Within r²SCAN+rVV10, Cs2CeNp2Se6 (cesium cerium neptunium selenide) [C2/m] is found to have an average volume per atom of 36.1 Å^3/atom.
Sr4Mg3Rh2 intermetallic [C2/m] was studied in DFT-r2SCAN, where its average volume per atom equals 30.5 Å^3/atom.